Formula & Symmetry & Theory & Colour CIELAB (L*) & Colour CIELAB (a*) & Colour CIELAB (b*) & Colour CIELAB (C*) \\
\hline
Sc6IrSe2 & P-62m & r2SCAN & 77 & 3 & 16 & 17 \\